Computed values

- solid Cu4(C3H5O2)4 (C3H5O2 has SMILES CCC(=O)[O-]), molecular crystal, space group P-1, 2 formula units per primitive cell, an ordered model of a disordered crystal: rev-vdW-DF2 (remark: the crystal's bond lengths may be wrong, to judge by measurements) mean Cu-O bond length 1.880 Å, mean bridged Cu-Cu distance 2.644 Å, mean Cu-Cu bond length 2.698 Å, intermolecular d_min(O···H) 2.29 Å, shortest intermolecular H···H distance 2.14 Å, intermolecular d_min(C···H) 2.74 Å
- solid Cu2(C6H8)(hfac)2 (C6H8 has SMILES C=CC#CCC), molecular crystal, space group Aea2, 4 formula units per primitive cell, an ordered model of a disordered crystal: rev-vdW-DF2 mean Cu-O bond length 1.956 Å, mean Cu-C bond length 1.979 Å, intermolecular d_min(C···H) 2.66 Å, intermolecular d_min(O···H) 2.40 Å, shortest intermolecular H···H distance 2.15 Å, shortest intermolecular Cu···Cu distance 3.33 Å